formula; space group; method; result
MgTiS3; P1; r2SCAN meta-GGA; ΔHf -1.46 eV per atom
trigonal Ni5Pd; P-3m1, trigonal; GGA-PBEsol; "volumetric mass density 9.822 g cm⁻³; mean nearest-neighbour distance 2.454 Å; a-axis length 2.528 Å; cell length c 24.42 Å; average nearest-neighbor distance at the 12-coordinate Ni site 2.494 Å"